With LC-ωPBE-D3(BJ)/SMD//B3LYP-D4, we obtain for the reaction of HBr with GaCl2(H2O)–PH2 (model compound for GaP) that cleaves the Ga–P linkage in aqueous solution (1 M pre-complexed etchant, +3 explicit H2O, new metal-ligand bond forms first) (remark: this method missed its lab check; the change with temperature is unreliable; the metal has fewer neighbors than in many solids, so may react far more easily than its film; the metal may hold too few waters; ωB97M-V's barriers on metals are below measured ones) a log10(k_Eyring/s⁻¹) per bond at 80 °C with 1 mol/L pre-associated etchant of 7.4.
With G₀W₀@r2SCAN + r2SCAN+rVV10 relaxation energies, we obtain for Pd on B's site in h-BN (P63/mmc) (remark: less sure for a partly filled d or f shell; the host's gap may be too narrow; not converged with the cell's size; not checked against measurements) a (0/+1) level relative to the valence band maximum of 1.63 eV.
With LAK on r2SCAN geometries, we obtain for an O atom (bonded to 1 In, 1 Ga and 2 Zn; 2.98 Å from the defect) at an O vacancy holding one H (charge +1; as H on metal; the missing O was bonded to 1 In, 1 Ga and 2 Zn; nearest metals Zn at 1.7 Å, Zn at 1.9 Å, Ga at 2.2 Å, In at 2.5 Å and Zn at 3.1 Å) in reduced-density amorphous InGaZnO4 (ρ = 4.75 g cm⁻³) (remark: such values missed their lab check; a learned potential made the glass) an oxygen-17 quadrupolar coupling C_Q of 2.90 MHz.
Calculations on Au on Zn's site in wurtzite ZnO (P63mc) with DD-RSH-CAM yield a closest gold–oxygen distance, charge state -1 of 2.06 angstrom and a magnitude of the Au displacement from its lattice site for defect charge -1 of 0.69 angstrom.
With r2SCAN+rVV10, we obtain for H2O adsorbed on a full inhibitor layer of aniline (bound by aniline + OH* → C6H6N* + H2O; 4.2 per nm²) on amorphous HfO2 with 6.7×10¹⁴ OH/cm² (1.19 nm² supercell) (remark: one patch of a glass that a learned potential made) a Δμz of the cell on adsorption, with z along the outward normal and positive meaning positive end outward of 0.19 e Å and a ZPVE contribution to the adsorption energy of 0.10 eV.
With HSE06 (relaxed in HSE06) + transition-state theory with r2SCAN prefactors, we obtain for an O vacancy in amorphous Ga-Zn oxide (Ga:Zn = 1:5) (150-atom sample no. 5) (remark: a learned potential made the glass; not checked against measurements) an activation energy of the defect's diffusivity at charge +2, 100 to 400 °C of 1.49 eV and a log10 of the diffusion pre-exponential factor D0 in cm²/s, charge state +2, 100 to 400 °C of -1.4.
Calculations on one Ar atom in amorphous SiN:H containing 20 at.% hydrogen (modeled as Si44N62H26) (bottleneck site of one supercell, within a ring formed by 7 Si and 7 N atoms, centred 1.12 Å from the closest atom of the undistorted network, shortest contact Ar···H = 2.01 Å) with r2SCAN+rVV10 (remark: the glass is a bond-switching model) yield a diffusion jump length λ of 6.1 angstrom, a largest shift in position of a glass atom from before to after the hop of 1.4 angstrom, an energy barrier for that single jump from its higher-energy side at coarser settings of 3.68 eV and a barrier height of that single hop above the lower of its two minima, at coarser numerical settings of 3.82 eV.
Calculations on cyclo[C(CH2CH3)CH2CH2CH2CH2]* → cyclo[C(CH2CH3)CH2CH2CH2CH]* + H* on Si-terminated IrSi(011) (b < a < c) with harmonic transition-state theory on optB88-vdW//rev-vdW-DF2 (remark: the same calculation in rev-vdW-DF2 missed its lab check on barriers) yield a log10 kf(200 °C) in s⁻¹ of 3.4, a log10 kf(300 °C) in s⁻¹ of 5.1, a log10 kf(400 °C) in s⁻¹ of 6.3 and a base-10 logarithm of the per-site reverse rate constant in s⁻¹ at 300 °C and unit coverages of 7.9.